DFT results

When Er on Al's site in AlSb (F-43m) is calculated with DD-RSH-CAM (remark: this charge state isn't settled), the distance from the Er atom to its nearest neighbour, Sb (charge +2) is 3.01 Å, the displacement of the Er atom from the lattice site (charge +2) is 1.17 Å, the distance from the Er atom to its nearest neighbour, Sb (charge +1) is 2.94 Å and the displacement of the Er atom from the lattice site (charge +1) is 0.69 Å.